r²SCAN+SOC run on trigonal Mo₃WS₆Te₂ [P3m1], (0001) plane strained biaxially by +2.4%, remaining dimensions unchanged finished: theoretical band gap = 0.17 eV
HSE06 run on monoclinic In₂SSe₂ [Cc] finished: theoretical band gap = 1.93 eV